[PBE0@PBE] CdZnIn4O8 in F-43m: calculated largest gap near E_F = 3.370 eV, calculated occupied-unoccupied gap = 3.370 eV
[PBEsol] TaTi3C4 in #12: V/N = 10.2 Å3/atom
[PBEsol] YNbPd in #107: V/N = 20.0 Å3/atom
[PBE+D3(BJ)] NaAlGe in #129, (100) facet, 10.5 Å thick film: density of electronic states g(E) within roughly 0.2 eV on either side of the Fermi level = 0.184 states/eV per atom
[optB86b-vdW] 1T-HfS2 in P-3m1, sheet, 2 layers: hole eff. mass (directional harmonic avg.) = 0.259 m_e
[r2SCAN] Mg2Zn4S3Te3 in Cm: hole eff. mass (directional harmonic avg.) = 0.372 m_e, highest Γ-point phonon frequency of the simulation cell = 357.9 1/cm, mixing enthalpy with respect to P3m1 Mg2STe and P3m1 Zn2STe = 7.728 meV atom⁻¹
[r2SCAN+rVV10] NaYbS2 in #166, neutral H interstitial defect (H_i), 28 atoms per supercell (remark: 4f moments left out): total spin moment per cell = 1 μB, largest on-site spin moment = 0.207 μB
[PBE] In4AlGaN6 in #8: ΔE_f = -0.18 eV/atom
[PBE] RhPd2, (0001) surface slab, roughly 14 Å in thickness, a {111} face of the cubic parent, outermost palladium substituted with nickel: magnetization M = 0.65 μB/atom
[r2SCAN] HfTaSi in #46, (010) facet, 12.6 Å thick film: density of electronic states g(E) within roughly 0.2 eV on either side of the Fermi level = 0.731 states/eV per atom
[HSE06] RbBH4, (001) film, about 10 Å thick (on the ordered crystal's own axes), with F for the outermost H: E_vac − E_VBM = 7.43 eV
[PBE] InGa2Al3Sb6 in #5: a = 14.05 angstrom, b-axis lattice constant = 6.286 angstrom, lattice constant c = 8.902 angstrom, density = 4.744 g/cm3, mean nearest-neighbour (NN) spacing = 2.705 angstrom, conventional-cell β = 108.4 deg